{"compound": "ordered PbS₀.₅Se₀.₅", "space_group": "P4/nmm", "system": "Se_Pb (q = 0) (next to 5 S and 1 Se), cell size N_atoms = 32", "method": "r2SCAN", "average displacement of first-nearest-neighbor atoms away from the defect site [Å]": 0.102, "largest displacement of a host atom [Å]": 0.265}
{"compound": "CoNi3Si8", "space_group": "Cmmm", "system": "neutral Ni vacancy (site 2 of 2), 24-atom cell", "method": "r2SCAN", "average displacement of first-nearest-neighbor atoms away from the defect site [Å]": -0.058, "largest displacement of a host atom [Å]": 0.192}
{"compound": "RuFeIr₄", "space_group": "Pmmm", "system": "Va_Fe (q = 0), cell size N_atoms = 36", "method": "r2SCAN", "average displacement of first-nearest-neighbor atoms away from the defect site [Å]": -0.027, "largest displacement of a host atom [Å]": 0.085}
{"compound": "MgRh6Si4", "space_group": "P-6m2", "system": "neutral Si vacancy (9-fold site), 33-atom cell", "method": "r2SCAN", "average displacement of first-nearest-neighbor atoms away from the defect site [Å]": -0.040, "largest displacement of a host atom [Å]": 0.108}
{"compound": "Ta5Rh", "space_group": "Cmmm", "system": "neutral Ta vacancy (next to 8 Ta), 36-atom cell", "method": "r2SCAN", "average displacement of first-nearest-neighbor atoms away from the defect site [Å]": -0.104, "largest displacement of a host atom [Å]": 0.117}
{"compound": "Hf₂ZrCo₂Si₃", "space_group": "Cmcm", "system": "Va_Si (q = 0) (next to 3 Co, 4 Hf, 1 Si and 1 Zr), cell size N_atoms = 48", "method": "r2SCAN", "average displacement of first-nearest-neighbor atoms away from the defect site [Å]": -0.044, "largest displacement of a host atom [Å]": 0.249}
{"compound": "AuAg₃", "space_group": "I4/mmm", "system": "Va_Ag (q = 0) (site 2 of 2), cell size N_atoms = 32", "method": "r2SCAN", "average displacement of first-nearest-neighbor atoms away from the defect site [Å]": -0.039, "largest displacement of a host atom [Å]": 0.057}
{"compound": "LiYB₄H₁₆", "space_group": "P-42m", "system": "Va_H (q = 0) (site 2 of 3), cell size N_atoms = 44", "method": "r²SCAN+D3(BJ)", "average displacement of first-nearest-neighbor atoms away from the defect site [Å]": 0.278, "largest displacement of a host atom [Å]": 0.294}
{"compound": "ordered Hf₀.₅Zr₀.₅Ge", "space_group": "R-3m", "system": "Va_Hf (q = 0), cell size N_atoms = 52", "method": "r2SCAN", "average displacement of first-nearest-neighbor atoms away from the defect site [Å]": -0.093, "largest displacement of a host atom [Å]": 0.094}
{"compound": "Ti2WCo", "space_group": "P4/mmm", "system": "neutral Ti vacancy, 32-atom cell", "method": "r2SCAN", "remark": "doubtful: the result may have an error that comes from the set-up or the analysis", "average displacement of first-nearest-neighbor atoms away from the defect site [Å]": -0.024}
{"compound": "AgIn₃", "space_group": "Pm-3m", "system": "Va_In (q = 0) (10-fold site), cell size N_atoms = 24", "method": "r2SCAN", "average displacement of first-nearest-neighbor atoms away from the defect site [Å]": -0.324, "largest displacement of a host atom [Å]": 2.643}
{"compound": "Al4HfZr2C6", "space_group": "R3m", "system": "neutral Hf vacancy, 52-atom cell", "method": "r2SCAN", "average displacement of first-nearest-neighbor atoms away from the defect site [Å]": 0.096, "largest displacement of a host atom [Å]": 0.146}
{"compound": "IrCo6Ni", "space_group": "P-6m2", "system": "neutral Co vacancy (site 1 of 2), 24-atom cell", "method": "r2SCAN", "average displacement of first-nearest-neighbor atoms away from the defect site [Å]": -0.022, "largest displacement of a host atom [Å]": 0.124}
{"compound": "NbW₄CrN₆", "space_group": "P-6m2", "system": "Cr_W (q = 0) (site 2 of 2), cell size N_atoms = 48", "method": "PBEsol", "remark": "not the ground state; doubtful", "average displacement of first-nearest-neighbor atoms away from the defect site [Å]": -0.012, "largest displacement of a host atom [Å]": 0.123}
{"compound": "Fe₂Co₅Ni₅", "space_group": "C2/m", "system": "Fe_Ni (q = 0) (next to 5 Co, 3 Fe and 4 Ni), cell size N_atoms = 36", "method": "r2SCAN", "average displacement of first-nearest-neighbor atoms away from the defect site [Å]": 0.018, "largest displacement of a host atom [Å]": 0.062}
{"compound": "KHO", "space_group": "P2₁/c", "system": "Va_O (q = 0), cell size N_atoms = 24", "method": "HSE06", "average displacement of first-nearest-neighbor atoms away from the defect site [Å]": -0.952, "largest displacement of a host atom [Å]": 0.958}
{"compound": "In7GaP6As2", "space_group": "Pm", "system": "neutral In-on-P antisite (site 4 of 6), 32-atom cell", "method": "r2SCAN", "average displacement of first-nearest-neighbor atoms away from the defect site [Å]": 0.166, "largest displacement of a host atom [Å]": 0.237}
{"compound": "ordered ZnS₀.₅Se₀.₂₅Te₀.₂₅", "space_group": "Pmm2", "system": "Va_S (q = 0), cell size N_atoms = 32", "method": "r2SCAN", "average displacement of first-nearest-neighbor atoms away from the defect site [Å]": -0.180, "largest displacement of a host atom [Å]": 0.792}
{"compound": "NbAu₂Ag", "space_group": "Cm", "system": "Va_Nb (q = 0), cell size N_atoms = 36", "method": "r2SCAN", "average displacement of first-nearest-neighbor atoms away from the defect site [Å]": -0.032, "largest displacement of a host atom [Å]": 0.113}
{"compound": "YHfCoAs2", "space_group": "P63mc", "system": "neutral As vacancy (3-fold site), 30-atom cell", "method": "r2SCAN", "average displacement of first-nearest-neighbor atoms away from the defect site [Å]": -0.060, "largest displacement of a host atom [Å]": 0.073}
{"compound": "Ti₂Sn₃S₈Se₂", "space_group": "P3m1", "system": "Va_S (q = 0) (site 2 of 8), cell size N_atoms = 45", "method": "r²SCAN+D3(BJ)", "average displacement of first-nearest-neighbor atoms away from the defect site [Å]": 0.023, "largest displacement of a host atom [Å]": 0.680}
{"compound": "ordered Mg₀.₁₂₅Cd₀.₇₅Hg₀.₁₂₅Te", "space_group": "P1", "system": "Va_Te (q = 0) (site 1 of 8), cell size N_atoms = 32", "method": "r2SCAN", "average displacement of first-nearest-neighbor atoms away from the defect site [Å]": -0.342, "largest displacement of a host atom [Å]": 1.086}
{"compound": "SrNi2Ge", "space_group": "P63/mmc", "system": "neutral Sr vacancy, 32-atom cell", "method": "r2SCAN", "average displacement of first-nearest-neighbor atoms away from the defect site [Å]": 0.000, "largest displacement of a host atom [Å]": 0.151}
{"compound": "ScZn2", "space_group": "P63/mmc", "system": "neutral Sc vacancy, 36-atom cell", "method": "r2SCAN", "average displacement of first-nearest-neighbor atoms away from the defect site [Å]": -0.027, "largest displacement of a host atom [Å]": 0.349}